First-principles data

Crystal; Space group; Case; Functional; Result
BaIr2B2; I4/mmm; neutral point defect C_i, supercell of 25 atoms; TM; density of states within about 0.4 eV of the Fermi level 0.328 states/eV per atom
PtNi2B; Cmcm; -; PBEsol+U; density of states within about 0.4 eV of the Fermi level 0.477 states/eV per atom
YCu3Al2; P6/mmm; neutral Cu-on-Al antisite, 36-atom cell; DFT-LDA; density of states within about 0.4 eV of the Fermi level 0.476 states/eV per atom
NbCuAl2; P4/mmm; point defect Pd_Cu, substituted fraction x = 1/8; DFT-LDA; density of states within about 0.4 eV of the Fermi level 0.322 states/eV per atom
GdNi2Pd2In; Imm2; -; AM05+U; "density of states within about 0.4 eV of the Fermi level 0.660 states/eV per atom; spin polarisation near the Fermi level 6.75 %; largest spin moment on one atom 6.921 μB"
Ti3GeN; Cmcm; neutral point defect Ge_Ti (15-fold site), supercell of 30 atoms; DFT (PBEsol); density of states within about 0.4 eV of the Fermi level 0.573 states/eV per atom
TiIr3; P63/mmc; Nb substituting for Ti, 1 in 6; AM05; density of states within about 0.4 eV of the Fermi level 0.814 states/eV per atom
In; Im-3m; -; HSE06 hybrid DFT; density of states within about 0.4 eV of the Fermi level 0.377 states/eV per atom